Computed values

compound & symmetry & case & functional & remark & result & experimental value \\
\hline
NaErPoTe & R-3m & - & DFT (PBEsol) & not the ground state & theoretical density 6.900 g/cm^3; average distance from each atom to its closest neighbor 3.119 Å; cell parameter a 4.396 Å; c 45.46 Å; mean bond length between the Er site and its 6 nearest neighbours 3.096 Å & - \\
WHf2O6 & C2 & - & DFT (PBEsol) & - & theoretical density 5.240 g/cm^3; average distance from each atom to its closest neighbor 1.893 Å; cell parameter a 10.62 Å; b lattice parameter 5.381 Å; c 7.063 Å; angle β between the conventional lattice vectors a and c 90.28 degrees & - \\
BaCaNb2B8 & Immm & - & DFT (r2SCAN) & - & theoretical density 5.517 g/cm^3; average distance from each atom to its closest neighbor 2.086 Å; cell parameter a 3.118 Å; b lattice parameter 5.408 Å; c 16.05 Å; average nearest-neighbor distance around Ca (CN = 12) 2.948 Å & - \\
CsTaOBrF3 & P1 & - & rVV10 & - & theoretical density 4.983 g/cm^3; average distance from each atom to its closest neighbor 2.156 Å; cell parameter a 3.969 Å; b lattice parameter 6.261 Å; c 7.153 Å; mean first-shell distance at the F site 1.957 Å & - \\
CdIn2SnAs4 & I-42m & - & DFT (r2SCAN) & - & theoretical density 5.551 g/cm^3; average distance from each atom to its closest neighbor 2.633 Å; cell parameter a 6.127 Å; c 12.12 Å; mean bond length between the Sn site and its 4 nearest neighbours 2.623 Å & - \\
BiSbSTeSe & Cm & - & r2SCAN+D3(BJ) & - & theoretical density 6.426 g/cm^3; average distance from each atom to its closest neighbor 2.802 Å; cell parameter a 20.03 Å; b lattice parameter 4.116 Å; c 7.169 Å; angle β between the conventional lattice vectors a and c 95.43 degrees & - \\
Sr2Ni4Si3Ge & Amm2 & - & DFT (r2SCAN) & - & theoretical density 5.532 g/cm^3; average distance from each atom to its closest neighbor 2.481 Å; cell parameter a 5.779 Å; b lattice parameter 5.775 Å; c 10.20 Å; average nearest-neighbor distance around Si (CN = 4) 2.286 Å & - \\
Ba2Ag5LaSe5S & Cm & - & DFT (r2SCAN) & - & theoretical density 6.255 g/cm^3; average distance from each atom to its closest neighbor 2.739 Å; cell parameter a 14.41 Å; b lattice parameter 4.398 Å; c 11.58 Å; angle β between the conventional lattice vectors a and c 93.89 degrees & - \\
LuTeF & R-3m & - & hybrid DFT (HSE06) & - & theoretical density 7.609 g/cm^3; average distance from each atom to its closest neighbor 2.670 Å; cell parameter a 4.099 Å; c 28.94 Å; mean bond length between the Lu site and its 6 nearest neighbours 2.670 Å & - \\
ordered Si0.375Ge0.625 & R3m & - & DFT (r2SCAN) & - & theoretical density 4.273 g/cm^3; average distance from each atom to its closest neighbor 2.402 Å; cell parameter a 3.947 Å; c 38.66 Å; mean bond length between the Si site and its 4 nearest neighbours 2.395 Å & - \\
ordered SrSe0.25Te0.75 & Cmmm & - & DFT (r2SCAN) & - & theoretical density 4.688 g/cm^3; average distance from each atom to its closest neighbor 3.266 Å; cell parameter a 9.342 Å; b lattice parameter 13.20 Å; c 4.665 Å; mean bond length between the Sr site and its 6 nearest neighbours 3.302 Å & - \\
Cu3Au-type MnPt3 & - & (110)-plane biaxial strain: +0.8% & DFT (r2SCAN) & - & theoretical density 17.63 g/cm^3; average distance from each atom to its closest neighbor 2.746 Å; shortest center-to-vertex distance in the Pt coordination polyhedron 2.746 Å; d_max from Pt to its first coordination shell 2.786 Å; perpendicular strain ε⊥ along the (110) normal -0.652 % & - \\
ZrTi3S7Se & P3m1 & - & r2SCAN+rVV10 & - & theoretical density 3.627 g/cm^3; average distance from each atom to its closest neighbor 2.469 Å; cell parameter a 3.499 Å; c 23.24 Å; mean bond length between the Ti site and its 6 nearest neighbours 2.458 Å & - \\
potassium indium tungstate (KInW2O8) & P-3m1 & - & DFT (r2SCAN) & - & theoretical density 5.050 g/cm^3; average distance from each atom to its closest neighbor 1.887 Å; cell parameter a 5.853 Å; c 7.199 Å; mean bond length between the K site and its 20 nearest neighbours 3.367 Å & - \\
YTaN2O & Ima2 & - & DFT (PBEsol) & - & theoretical density 8.519 g/cm^3; average distance from each atom to its closest neighbor 2.072 Å; cell parameter a 7.770 Å; b lattice parameter 5.586 Å; c 5.638 Å; mean bond length between the Y site and its 5 nearest neighbours 2.349 Å & - \\
IrCu & P4/nmm & - & DFT (r2SCAN) & - & theoretical density 16.31 g/cm^3; average distance from each atom to its closest neighbor 2.567 Å; cell parameter a 2.726 Å; c 7.010 Å; mean bond length between the Ir site and its 12 nearest neighbours 2.672 Å & - \\
ScTi & Pmma & - & DFT (r2SCAN) & - & theoretical density 3.726 g/cm^3; average distance from each atom to its closest neighbor 2.931 Å; average nearest-neighbor distance around Ti (CN = 12) 3.070 Å; average nearest-neighbor distance around Sc (CN = 12) 3.104 Å & - \\
BaInAu2Zn & I-4m2 & - & DFT (r2SCAN) & - & theoretical density 9.575 g/cm^3; average distance from each atom to its closest neighbor 2.906 Å; cell parameter a 4.541 Å; c 11.96 Å; mean bond length between the In site and its 4 nearest neighbours 2.753 Å & - \\
gallium antimonide (GaSb) & R-3m & - & DFT (r2SCAN) & - & theoretical density 5.465 g/cm^3; average distance from each atom to its closest neighbor 2.566 Å; cell parameter a 4.344 Å; c 21.36 Å; minimum Ga–neighbor distance d_min 2.463 Å & GaSb (F-43m): density = 5.6 g/cm³ (solid at its melting point) \\
V2ZrS5Te & P3m1 & - & r2SCAN+D3(BJ) & - & theoretical density 4.348 g/cm^3; average distance from each atom to its closest neighbor 2.476 Å; cell parameter a 3.393 Å; c 18.42 Å; mean bond length between the Zr site and its 6 nearest neighbours 2.535 Å & - \\
ZrRuCuZn & Pmmm & - & DFT (r2SCAN) & - & theoretical density 8.863 g/cm^3; average distance from each atom to its closest neighbor 2.654 Å; cell parameter a 3.627 Å; b lattice parameter 3.874 Å; c 4.283 Å; mean bond length between the Cu site and its 14 nearest neighbours 2.903 Å & - \\
Cu2SiSTeSe & P21 & - & DFT (r2SCAN) & - & theoretical density 5.164 g/cm^3; average distance from each atom to its closest neighbor 2.289 Å; cell parameter a 6.727 Å; b lattice parameter 6.373 Å; c 6.749 Å; angle β between the conventional lattice vectors a and c 118.9 degrees & - \\
ZrPt2Ge3 & Pm & - & DFT (r2SCAN) & - & theoretical density 10.06 g/cm^3; average distance from each atom to its closest neighbor 2.496 Å; b lattice parameter 4.103 Å; mean bond length between the Zr site and its 7 nearest neighbours 2.888 Å & - \\
ordered Pt3Te1.5Se0.5 & R3 & - & DFT (r2SCAN) & - & theoretical density 13.11 g/cm^3; average distance from each atom to its closest neighbor 2.621 Å; cell parameter a 6.694 Å; c 15.98 Å; mean bond length between the Pt site and its 8 nearest neighbours 2.756 Å & - \\